Simulation summary

1. Sc4Zr3O12 (space group P-1): r²SCAN ρ 4.81 g cm⁻³, energy relative to competing phases 20 meV per atom, energy of cohesion 7.32 eV/atom
2. ErMnSi (space group #62): r²SCAN ρ 7.49 g cm⁻³, energy relative to competing phases -8 meV per atom, density of states at the Fermi energy 0.76 per eV per atom
3. MgZnTeSe (space group R3m): r²SCAN+rVV10 ρ 4.51 g cm⁻³, energy relative to competing phases 38 meV per atom, energy of cohesion 3.14 eV/atom
4. In$_5$As$_3$S$_3$ (space group #25): r²SCAN+rVV10 ρ 4.83 g cm⁻³, energy relative to competing phases 55 meV per atom, energy of cohesion 3.37 eV/atom
5. MnAl$_3$ (space group #63): r²SCAN ρ 3.86 g cm⁻³, energy relative to competing phases 70 meV per atom, energy of cohesion 3.65 eV/atom, density of states at the Fermi energy 0.34 per eV per atom; vs experimental value: MnAl3 (phase not stated): density 3.896 g/cm³ (X-ray)
6. LiBaAgAs$_2$ (space group #119): r²SCAN ρ 5.87 g cm⁻³, energy relative to competing phases -16 meV per atom, energy of cohesion 3.27 eV/atom, density of states at the Fermi energy 0.11 per eV per atom
7. TiNiGa (space group #189): r²SCAN ρ 7.18 g cm⁻³, energy relative to competing phases -35 meV per atom, energy of cohesion 4.64 eV/atom, density of states at the Fermi energy 0.54 per eV per atom
8. alpha-aluminum(III) oxide (space group #167): r²SCAN ρ 3.99 g cm⁻³, energy relative to competing phases -314 meV per atom, energy of cohesion 6.45 eV/atom; vs experimental value: density 3.95 g/cm³ (hexagonal), cohesive energy 6.38 eV per atom (rhombohedral, atomization enthalpy at 298 K, thermochemical cycle)
9. ordered In$_{0.5}$Al$_{0.5}$BO$_3$ (space group #148): r²SCAN ρ 4.72 g cm⁻³, energy relative to competing phases -7 meV per atom, energy of cohesion 6.17 eV/atom
10. Li3CuO3 (space group P42/mnm), no spin: r²SCAN+U ρ 3.29 g cm⁻³; vs experimental value: Li3CuO3 (Li3AuO3 type, P42/mnm): density 3.17 g/cm³ (powder)
11. TiV5C6 (space group C2/m): r²SCAN ρ 5.71 g cm⁻³, energy relative to competing phases 60 meV per atom, energy of cohesion 6.75 eV/atom, density of states at the Fermi energy 0.51 per eV per atom
12. ScTi3N4 (space group Cmmm): r²SCAN ρ 5.11 g cm⁻³, energy relative to competing phases 11 meV per atom, density of states at the Fermi energy 0.38 per eV per atom
13. In$_6$WO$_{12}$ (space group #148), no spin: r²SCAN ρ 7.55 g cm⁻³, energy of cohesion 4.91 eV/atom
14. behierite (tantalum orthoborate): r²SCAN ρ 8.00 g cm⁻³, energy relative to competing phases -68 meV per atom, energy of cohesion 7.18 eV/atom; vs experimental value: density 7.86 g/cm³ (behierite)
15. NbMnSi (space group #189): r²SCAN ρ 6.78 g cm⁻³, energy relative to competing phases 11 meV per atom, energy of cohesion 5.38 eV/atom, density of states at the Fermi energy 0.56 per eV per atom
16. Rb2In2As2O (space group C2/m): r²SCAN+rVV10 ρ 4.98 g cm⁻³, energy relative to competing phases -20 meV per atom, energy of cohesion 3.20 eV/atom
17. Bi2ZnO5 (space group Pbca): r²SCAN ρ 8.39 g cm⁻³, energy relative to competing phases 33 meV per atom, energy of cohesion 3.73 eV/atom
18. Gd$_3$RuO$_7$ (space group #36): r²SCAN ρ 7.84 g cm⁻³, energy relative to competing phases -9 meV per atom, energy of cohesion 6.44 eV/atom
19. Ni$_3$Ir$_8$ (space group #12): r²SCAN ρ 19.42 g cm⁻³, energy relative to competing phases 17 meV per atom, energy of cohesion 6.44 eV/atom, density of states at the Fermi energy 0.99 per eV per atom
20. ZnSb$_2$O$_5$ (space group #61): r²SCAN ρ 6.33 g cm⁻³, energy relative to competing phases 58 meV per atom, energy of cohesion 4.09 eV/atom
21. ilmenite-type silver metaantimonate: r²SCAN ρ 6.67 g cm⁻³, energy relative to competing phases 19 meV per atom, energy of cohesion 3.92 eV/atom
22. ZrBeB (space group #187): r²SCAN ρ 5.23 g cm⁻³, energy relative to competing phases 19 meV per atom, energy of cohesion 5.86 eV/atom, density of states at the Fermi energy 0.35 per eV per atom
23. Cs$_2$Ca$_3$Br$_8$ (space group #12): r²SCAN+rVV10 ρ 3.26 g cm⁻³, energy relative to competing phases 43 meV per atom, energy of cohesion 3.76 eV/atom
24. Gd$_2$Ti$_2$O$_7$ (gadolinium titanate) (space group #227): r²SCAN ρ 6.58 g cm⁻³, energy relative to competing phases -7 meV per atom, energy of cohesion 6.98 eV/atom; vs experimental value: density 6660 kg/m³
25. LaNi (space group Cmcm), no spin: r²SCAN ρ 7.22 g cm⁻³, energy of cohesion 4.56 eV/atom, density of states at the Fermi energy 0.787 per eV per atom
26. TiRhSb (space group #129): r²SCANh ρ 8.63 g cm⁻³, energy relative to competing phases 298 meV per atom
27. Ti2NbPd (space group Fm-3m): r²SCAN ρ 7.66 g cm⁻³, energy relative to competing phases 92 meV per atom, energy of cohesion 5.22 eV/atom, density of states at the Fermi energy 1.06 per eV per atom
28. ErRuGa$_3$ (space group #221): r²SCAN ρ 9.31 g cm⁻³, energy relative to competing phases -9 meV per atom, density of states at the Fermi energy 0.31 per eV per atom
29. Al$_2$CS (space group #166): r²SCAN+rVV10 ρ 2.63 g cm⁻³, energy relative to competing phases 7 meV per atom, energy of cohesion 5.29 eV/atom
30. Na$_2$GaH$_5$ (space group #141): r²SCAN ρ 1.72 g cm⁻³, energy relative to competing phases 29 meV per atom, energy of cohesion 2.25 eV/atom
31. Na$_2$ZnO$_2$ (space group #14): r²SCAN ρ 3.68 g cm⁻³, energy relative to competing phases -4 meV per atom, energy of cohesion 3.40 eV/atom
32. erlichmanite (osmium(IV) sulfide): r²SCAN ρ 9.42 g cm⁻³, energy relative to competing phases -496 meV per atom, energy of cohesion 5.17 eV/atom; vs experimental value: density 9.47 g/cm³ (cubic), cohesive energy 5.19 eV per atom